3C-SiC, F-on-C substitution, charge +2, 1 unpaired electron / HSE06 (remark: from a small supercell, whose images affect the defect strongly) / nearest-neighbor F–Si distance 1.83 angstrom / distance from F to each of its 2nd to 4th closest Si neighbours 2.31 angstrom